Simulation summary

harmonic transition-state theory on RPBE//rev-vdW-DF2 run on decomposition of surface-bound HCHO to surface-bound HCO and H on Ir(111) with 2.9 coadsorbed PF₃ per nm², surface cell area 1.03 nm² (remark: the saddle is mainly another motion than the bond's breaking) finished: log10 k_fwd (s⁻¹) at 200 °C = 12.2, log10 k_fwd (s⁻¹) at 300 °C = 12.3, log10 k_fwd (s⁻¹) at 400 °C = 12.4, log10 of the reverse rate coefficient in s⁻¹ per surface site at 300 °C, for unit coverages of the reacting species = 5.4